At the PET-MAD-S 1.6 (machine-learned potential) level, a neutral indium-site vacancy (next to 2 As and 2 P) in In₄PAs₂Sb (Amm2) (relative to the pure elements, supercell of 32 atoms) shows an E_f of 3.7 eV.